Computed values

Compound, Space group, Case, Method, Result
wurtzite BeO, "P6_3mc, #186", "(B_Be + Li_Be) complex, Cs geometry, charge q = 0", DFT-r2SCAN, bond length B-O (the shortest at the defect) 1.455 Å; mean distance from Li to 4 O neighbours (for the defect's Li) 1.811 Å; net spin moment 0 μB
4H-CSi, -, "(B_C + O_i) complex, 4H structure, net charge +1, Cs-symmetric geometry", HSE06 at r2SCAN's lattice, bond length B-O (at the defect) 1.377 Å
N2OSi2, "Cmc2_1, #36", "B_Si center, defect charge -1, C1 point symmetry", PBEsol at r2SCAN's lattice, bond length B-O (at the defect) 1.483 Å